DFT results

When TaNaSO$_2$ (P4/mmm) is calculated with DFT (PBE) (remark: doubtful: it includes the strain energy of another functional's geometry), the energy of mixing from NaTaO3 and NaTaS3 in the Pm-3m structure is -10.22 meV/atom.